Computed values

Q: What does MACE-MPA-0 (machine-learned potential) give for the Sc$_\text{Ta}^{×}$ defect in ScTaB$_4$ (No. 47) (under -1.5% of biaxial strain in the (001) plane ({10-10} on the underlying hexagonal axes), 24-atom cell, from the pure elements)?
A: The formation enthalpy is -0.11 eV.

Task: estimate the MACE-MPA-0 (machine-learned potential) result for the Vac$_\text{Ga}^{×}$ defect in wurtzite GaAs (No. 186) (36-atom cell, As-rich).
Answer: formation enthalpy 1.66 eV

Task: estimate the SevenNet-0 (machine-learned potential) result for a neutral Ni-on-Si antisite (4-fold site) in CoNiSi4 (R-3m) (24-atom cell, from the pure elements).
Answer: formation enthalpy -0.25 eV

Q: What does MACE-MPA-0 (machine-learned potential) give for a neutral Cd vacancy (site 1 of 3) in Cd5ZnO6 (P-3m1) (36-atom cell, from the pure elements)?
A: The formation enthalpy is 3.02 eV.

Q: What does SevenNet-0 (machine-learned potential) give for the Vac$_\text{Sn}^{×}$ defect (next to 5 S and 1 Se) in a sheet of TiSn$_3$S$_7$Se (36-atom cell, from the pure elements)?
A: The formation enthalpy is 2.93 eV.

Q: What does TPSS give for the Vac$_\text{B}^{×}$ defect in AlBN$_2$ (No. 115) (64-atom cell, from the pure elements) (remark: doubtful: it includes the strain energy of another functional's geometry)?
A: The formation enthalpy is 6.48 eV.

Q: What does DFT (LDA) give for the N$_\text{i}^{×}$ defect in ZrN (No. 139) (under -0.75% of biaxial strain in the (001) plane, 32-atom cell, Zr-rich) (remark: doubtful: it includes the strain energy of another functional's geometry)?
A: The formation enthalpy is 6.54 eV.

Task: estimate the DFT-PBEsol result for a neutral Nb-on-V antisite (site 2 of 2) in NbWV2O8 (Cmm2) (24-atom cell, from the pure elements) (remark: doubtful).
Answer: formation enthalpy -0.02 eV

Task: estimate the DFT-PBE result for the H$_\text{i}^{×}$ defect in Hf$_3$TiO$_8$ (No. 121) (24-atom cell, from the pure elements) (remark: doubtful: it includes the strain energy of another functional's geometry).
Answer: formation enthalpy 2.30 eV

Task: estimate the MACE-MPA-0 (machine-learned potential) result for the Vac$_\text{Ge}^{×}$ defect (site 1 of 3) in Sn$_2$Si$_3$Ge$_5$ (No. 119) (30-atom cell, from the pure elements).
Answer: formation enthalpy 2.57 eV

Task: estimate the DFT-PBE result for the Vac$_\text{Al}^{×}$ defect (site 1 of 8) in ScHf$_3$Al$_{12}$ (No. 99) (32-atom cell, from the pure elements).
Answer: formation enthalpy 1.96 eV

Q: What does SevenNet-l3i5 (machine-learned potential) give for the Sn$_\text{P}^{×}$ defect in InSnPBr (No. 160) (28-atom cell, from the pure elements)?
A: The formation enthalpy is 0.47 eV.

Q: What does DFT (LDA) give for the Nb$_\text{i}^{×}$ defect in YScNb$_2$O$_8$ (No. 3) (24-atom cell, from the pure elements) (remark: doubtful: it includes the strain energy of another functional's geometry)?
A: The formation enthalpy is 2.29 eV.

Task: estimate the DFT-PBEsol result for the Vac$_\text{Ag}^{×}$ defect in NaAgSe (No. 129) (24-atom cell, from the pure elements).
Answer: formation enthalpy 0.59 eV

Q: What does DFT-PBE give for the Vac$_\text{N}^{×}$ defect (site 2 of 2) in Sc$_2$GaN$_3$ (No. 71) (30-atom cell, from the pure elements)?
A: The formation enthalpy is 2.75 eV.

Task: estimate the DFT-PBEsol result for the Se$_\text{Hg}^{×}$ defect (next to 4 Te) in Hg$_2$ZnSeTe$_2$ (No. 44) (30-atom cell, from the pure elements).
Answer: formation enthalpy 1.52 eV

Q: What does optB88-vdW give for the Vac$_\text{O}^{×}$ defect (site 2 of 4) in BaSrTi$_2$O$_6$ (No. 38) (30-atom cell, from the pure elements) (remark: doubtful: it includes the strain energy of another functional's geometry)?
A: The formation enthalpy is 6.13 eV.

Q: What does DFT-PBE give for the Vac$_\text{Y}^{×}$ defect (site 2 of 2) in LaY$_3$P$_4$ (No. 139) (32-atom cell, from the pure elements)?
A: The formation enthalpy is 7.07 eV.

Q: What does PET-OMat-S+D3(BJ) (machine-learned potential) give for the In$_\text{P}^{×}$ defect in In$_2$PAs (No. 156) (36-atom cell, from the pure elements)?
A: The formation enthalpy is 2.20 eV.

Task: estimate the MACE-MPA-0 (machine-learned potential) result for a neutral O vacancy (next to 2 Ti) in Pb2ZrTiO6 (Amm2) (30-atom cell, from the pure elements).
Answer: formation enthalpy 4.57 eV

Q: What does DFT-PBEsol give for the Ge$_\text{Hf}^{×}$ defect in HfGeO$_4$ (No. 65) (under -0.8% of biaxial strain in the (010) plane (on the ordered crystal's own axes), 24-atom cell, from the pure elements) (remark: doubtful)?
A: The formation enthalpy is 5.24 eV.

Q: What does DFT-PBE give for the F$_\text{i}^{×}$ defect in diamond cubic Si (No. 227) (32-atom cell, from the pure elements)?
A: The formation enthalpy is -1.36 eV.

Q: What does rev-vdW-DF2 give for a neutral Sb-on-Bi antisite in Y4Bi3Sb (Pm-3m) (32-atom cell, from the pure elements) (remark: doubtful: it includes the strain energy of another functional's geometry)?
A: The formation enthalpy is -0.50 eV.

Q: What does AM05 give for the C$_\text{N}^{×}$ defect in Nb$_2$CN (No. 25) (32-atom cell, from the pure elements) (remark: doubtful: it includes the strain energy of another functional's geometry)?
A: The formation enthalpy is 2.69 eV.